Simulation summary

* HCOOH* → HCO* + OH* on N(CH3)2-precovered Mo(321) (3.6 N(CH3)2/nm²), lateral cell area: 1.11 nm²: RPBE//rev-vdW-DF2 (remark: only an estimate, as no saddle converged) activation barrier from the adsorbed reactant 0.14 eV, reverse activation barrier from the separately adsorbed products 1.75 eV, energy of the transition state less that on the clean surface, both relative to the gas 0.57 eV
* PH_ads → H_ads + P_ads on Mo/Si-terminated tetragonal MoSi2(110): rev-vdW-DF2 (remark: this method missed its lab check; the saddle is mainly another motion than the bond's breaking) activation barrier from the adsorbed reactant 0.19 eV
* IrCl(ads) → Ir(ads) + Cl(ads) on N-covered Ir(111) (3.9 N atoms/nm²), lateral cell area: 1.03 nm²: RPBE//rev-vdW-DF2 activation barrier from the adsorbed reactant 1.65 eV, reverse activation barrier from the separately adsorbed products 0.38 eV, energy of the transition state less that on the clean surface, both relative to the gas 0.79 eV
* AlI3* → AlI2* + I* step on Al-terminated Al3Ti(110) at a CH3 precoverage of 8.6 nm⁻², lateral cell area: 1.4 nm²: r²SCAN+rVV10//rev-vdW-DF2 (remark: the same calculation in rev-vdW-DF2 missed its lab check on clean surfaces' barriers; the layer has a lower arrangement that the search missed; the layer is metastable; only an estimate, as no saddle converged) activation barrier from the adsorbed reactant 3.01 eV, energy of the transition state relative to the gas-phase reactant 2.06 eV
* transfer of CH3CH(CH3)NCHCHNC(CH3)CH3 from adsorbed Ni(CH3CH(CH3)NCHCHNC(CH3)CH3) onto the Al-terminated Ni2Al3(10-11) surface leaving Ni as an adatom: rev-vdW-DF2 (remark: this method missed its lab check) activation barrier from the adsorbed reactant 0.51 eV
* the reaction HfH(NH2)Cl2* → HfH(NH2)Cl* + Cl* on Hf/N-terminated HfN(100): optB88-vdW//rev-vdW-DF2 (remark: the same calculation in rev-vdW-DF2 missed its lab check) activation barrier from the adsorbed reactant 0.89 eV
* reaction Cu(acac)* → Cu* + acac* on Al/Cu-terminated η2-CuAl(001) (axes b < c < a), acac: acetylacetonate: optB88-vdW//rev-vdW-DF2 (remark: the same calculation in rev-vdW-DF2 missed its lab check) activation barrier from the adsorbed reactant 0.62 eV
* adsorbed CF2CCHC(CF2)O → adsorbed CFCCHC(CF2)O + adsorbed F on θ-CuAl2(101) with Al/Cu termination: optB88-vdW//rev-vdW-DF2 (remark: the same calculation in rev-vdW-DF2 missed its lab check) activation barrier from the adsorbed reactant 0.40 eV